## amorphous indium gallium zinc oxide with an atomic ratio of In:Ga:Zn = 3:1:1, O atom (bonded to 3 In and 1 Zn; 3.97 Å from the defect) at an O vacancy holding one H (charge +1; as H on metal; the missing O was bonded to 3 In; nearest metals In at 2.0 Å, In at 2.1 Å, In at 2.3 Å, Zn at 2.8 Å and Ga at 3.3 Å)
r²SCAN results
remark: not checked against measurements; a learned potential made the glass; includes a lasting rearrangement of the glass; without the cell's charged background, about 0.2 eV higher per unit of positive charge; with the core hole its sign may differ
initial-state O 1s core-level shift (CLS) from the mean O binding energy in the defect-free film: 0.05 eV
initial-state O 1s core-level binding energy shift relative to the same atom in the defect-free structure: -0.20 eV

## gaseous VCl3(OtBu), name: (tert-butoxo)trichlorovanadium
binary-encounter-Bethe (BEB) theory on G0W0 levels//ωB97X-D3(BJ) results
remark: not checked against measurements
total electron ionization (EI) cross-section maximum: 26.3 Å²
electron ionization (EI) cross-section peak energy: 75 eV

## amorphous indium gallium zinc oxide with an atomic ratio of In:Ga:Zn = 4:1:1, In atom (bonded to 6 O; 3.16 Å from the defect) at interstitial H (charge -1; as a hydroxyl; nearest metals In at 2.5 Å, In at 2.7 Å, In at 2.8 Å, In at 3.2 Å and In at 3.3 Å)
LAK on r2SCAN geometries results
remark: such values missed their lab check, which had only other elements; a learned potential made the glass; metals trap two of the electrons, and in HSE06 such forms are almost never as stable as charge +1; includes a lasting rearrangement of the glass
C_Q(¹¹⁵In): -109 MHz

## AlN(10-10) with every top-layer Al capped by one OH group and every top-layer N capped by one H, recoil ejection of NH from the surface, kick along the outward normal to the group NH as a whole, which has 3 N-Al bonds to the surface and whose N lies 2.25 Å below the highest atom, 0.93 nm² cell at 0 K, one trajectory after a recoil of 10.84 eV
r2SCAN molecular dynamics results
force pulling the NH fragment back toward the surface at 4.67 fs: 6.12 eV/Å
force pulling the NH fragment back toward the surface at 10.19 fs: 7.85 eV/Å
force pulling the NH fragment back toward the surface at 17.66 fs: 4.26 eV/Å
force pulling the NH fragment back toward the surface at 28.11 fs: 1.09 eV/Å
force pulling the NH fragment back toward the surface at 42.34 fs: 0.92 eV/Å
force pulling the NH fragment back toward the surface at 61.73 fs: 0.76 eV/Å

## Ti(CH3)Cp adsorbed on Si/Ti-terminated C54-TiSi2(131) (axes a < b < c)
RPBE//rev-vdW-DF2 results
remark: the same calculation in rev-vdW-DF2 missed its lab check
formation energy E_f with respect to solid titanium and gaseous CH4 and H2: 4.82 eV

## NbC (niobium carbide) [Fm-3m], Be dopant on a C site (Be_C), rich limits set by the pure elements or spontaneous vacancies, ignoring other compounds
optB86b-vdW on r2SCAN geometries results
remark: not checked against measurements
dissolution energy of Be from bulk Be (Nb-rich): 1.43 eV
dissolution energy of Be from bulk Be (C-rich): 1.56 eV

## InGaZnO4 (amorphous), reaction Zn-O + NH3 → Zn-NH2 + H-O of one molecule with one Zn-O bond, at one 1.97 Å bond picked as typical, with the attacked Zn bonded to 5 O, and the leaving O to 1 Zn and 3 In at angles of 92°, 115° and 139° to the bond
transition-state theory on r2SCAN+rVV10 results
remark: not checked against measurements; a learned potential made the glass; other bonds change too; includes the molecule's move from another atom, where it may react more easily; the attacked bond doesn't fully break; no tunnelling or back reaction
lg A at 25 °C (prefactor A in s⁻¹, incl. ZPVE contribution): 13.6
lg A at 400 °C (prefactor A in s⁻¹, incl. ZPVE contribution): 13.4
lg A at 900 °C (prefactor A in s⁻¹, incl. ZPVE contribution): 13.3

## one Cl adatom on bare α-quartz SiO2(0001) with a siloxane-closed (Si–O–Si) termination
GGA-PBEsol results
remark: not checked against measurements
energy of adsorption from the free atom (negative for stable adsorption): -0.180 eV

## cubic gallium arsenide, antisite Ga on the As sublattice neighboring antisite Ga on the As sublattice (Ga_As–Ga_As), charge -1, spin 1/2, about C1 symmetry, nucleus: Ga with 4 Ga at 2.39 to 2.55 Å, part of the defect and with the most spin
HSE results
remark: sensitive to the k-mesh; rough, as it's sensitive to the k-mesh; the isotropic part lacks core polarization
⁶⁹Ga principal hyperfine coupling constant (smallest in magnitude): 62.9 MHz
intermediate-magnitude principal value of the ⁶⁹Ga hyperfine tensor: -150 MHz
principal value of A(⁶⁹Ga) with the greatest magnitude: -159 MHz

## amorphous Ga-Zn oxide (Ga:Zn = 2:1), O atom (bonded to 3 Ga and 1 Zn at 1.86 to 2.13 Å), defect-free, quenched sample 6
HSE06 on r2SCAN geometries results
remark: such values missed their lab check; a learned potential made the glass
¹⁷O QCC (C_Q): 4.04 MHz

## the reaction Ni(Me-amd)2(g) → Ni(s) + 2 C2H4(g) + 4 HCN(g) + 3 H2(g), Me-amd: N,N'-dimethylacetamidinate
ωB97M-V with measured sublimation enthalpies results
remark: this method missed its lab check
heat of reaction at 298 K (ΔH): 5.30 eV

## N diffusion along the coincidence interface of Ru(0001) with N-terminated wurtzite AlN(000-1), matched at 4:3 surface cells, rotated by 30°, AlN strained by 0.5% and 0.5%
r²SCAN results
remark: this method missed its lab check; an idealized interface
E_a along [2-1-10], with any defect formation energy included: 1.17 eV
E_a along [01-10], with any defect formation energy included: 1.17 eV
minimum activation energy over directions, referenced to bulk diffusion: 0.16 eV
ΔQ + E_seg for the direction of lowest activation energy, with ΔQ = Q_gb − Q_bulk: -0.46 eV